Simulation summary

formula	space group	method	result
cubic Al1 Fe1 Hf1 Pt1	No. 216	r2SCAN meta-GGA	plasma frequency 3.32 eV; rms Fermi velocity 4.48 ×10⁵ m/s; resistivity times mean free path 20.7 ×10⁻¹⁶ Ω m²
triclinic K1 O14 P4 V2	No. 2	r²SCAN+U	plasma frequency 0.43 eV; rms Fermi velocity 0.96 ×10⁵ m/s; resistivity times mean free path 283 ×10⁻¹⁶ Ω m²; lowest plasma frequency 0.10 eV; highest plasma frequency 0.67 eV; resistivity times mean free path along best axis 123 ×10⁻¹⁶ Ω m²
Fe2RhPt6	C2/m	r2SCAN meta-GGA	plasma frequency 3.88 eV; rms Fermi velocity 3.25 ×10⁵ m/s; resistivity times mean free path 13.1 ×10⁻¹⁶ Ω m²; lowest plasma frequency 3.79 eV; highest plasma frequency 3.96 eV; resistivity times mean free path along best axis 11.8 ×10⁻¹⁶ Ω m²
rhombohedral Ag1 Ga2 Rh1 Sc4	No. 166	r2SCAN meta-GGA	plasma frequency 4.02 eV; rms Fermi velocity 4.58 ×10⁵ m/s; resistivity times mean free path 14.8 ×10⁻¹⁶ Ω m²; lowest plasma frequency 3.73 eV; highest plasma frequency 4.16 eV; resistivity times mean free path along best axis 13.8 ×10⁻¹⁶ Ω m²